HSE03 gives YNiGe2(1 0 0) surface in No. 63 (10.1 Å film) (remark: doubtful: it includes the strain energy of another functional's geometry) a surface energy of 1.35 J/m^2.
HISS predicts that AuSn4Sb(0 0 1) surface in No. 15 (8.8 Å film) (remark: doubtful: it includes the strain energy of another functional's geometry) has a surface energy of 0.38 J/m^2.
MACE-MPA-0 (machine-learned potential) gives HfCu2(10-11) surface in No. 191 (20.1 Å film) a surface energy of 1.46 J/m^2.
LDA predicts that the (110) surface of USeTe in Pnma (7.3 Å film) (remark: doubtful: it includes the strain energy of another functional's geometry) has a surface energy of 0.94 J/m^2.
N12 predicts that TaRh8(1 1 0) surface in No. 139 (11.4 Å film) (remark: doubtful: it includes the strain energy of another functional's geometry) has a surface energy of 2.40 J/m^2.
HSE gives ZrMoN(1 0 0) surface in No. 129 (11.2 Å film) (remark: doubtful: it includes the strain energy of another functional's geometry) a surface energy of 3.15 J/m^2.
r²SCAN gives Tl2ReCl6(1 1 1) surface in No. 225 (16.9 Å film) (remark: not the ground state) a surface energy of 0.08 J/m^2.
r²SCAN predicts that RbLi2YCl6(11-20) surface in No. 148 (9.7 Å film) has a surface energy of 0.26 J/m^2.